Computed values

Calculations on KRhS2 (R3m) with vdW-DF3-opt1 yield a calculated minimum direct energy gap of 1.106 eV.

Calculations on CsEuTe2 (P63/mmc) (+2.4% uniaxial strain along [0001]) with DFT (PBEsol) yield a mean transverse strain ε_trans of -1.017 %.

With DFT-LDA, we obtain for dicobalt arsenide (Co2As) (I4/mmm) (remark: doubtful) a density of states N(E) averaged over approximately EF ± 0.4 eV of 0.840 states/eV per atom.

With PET-OMat-S (machine-learned potential), we obtain for Ir3Cu2 (R-3m) (remark: without LO-TO splitting) a top zone-centre optical mode of 238 1/cm.

With r2SCAN meta-GGA, we obtain for KYSe2 (R-3m) an atomic volume of 29 Å³ per atom.

With r2SCAN meta-GGA, we obtain for La2Fe2O3S2 (I4/mmm) (-2.4% uniaxial strain along [110]) a mean transverse strain ε_trans of 0.840 %.

Calculations on NbWTa2Te8 (Pmm2) with DFT-LDA yield a density of states N(E) averaged over approximately EF ± 0.4 eV of 0.634 states/eV per atom.

With r2SCAN meta-GGA, we obtain for CoNi2Ga (P4/mmm) (-2% biaxial strain in the (001) plane) an out-of-plane strain normal to (001) of 2.474 %.

Calculations on WRuCu (I4mm) (-2% biaxial strain in the (110) plane) with r2SCAN meta-GGA yield a density of states N(E) averaged over approximately EF ± 0.2 eV of 0.918 states/eV per atom, an average vF of 2.280 10⁵ m/s, an energy difference ΔE with respect to the unstrained lattice of 20.77 meV/atom and a mean in-plane normal stress in the tension-positive convention of -12.35 GPa.

With r2SCAN meta-GGA, we obtain for TiMoGe (Pnma) (+2% uniaxial strain along [010]) an atomic volume of 16 Å³ per atom.

With r2SCAN meta-GGA, we obtain for BaCaTi2O6 (Amm2) (+3% biaxial strain in the (010) plane) a harmonic mean of the directional hole effective masses of 1.425 m₀, an energy difference ΔE with respect to the unstrained lattice of 18.64 meV/atom and a mean in-plane normal stress in the tension-positive convention of 7.859 GPa.

Calculations on Mo3Al (Fm-3m) (on the lattice of Fe3Al) with DFT (PBEsol) yield an average distance from each atom to its closest neighbor of 2.462 Å and an avg. NN distance at the Mo site (8 neighbors) of 2.462 Å.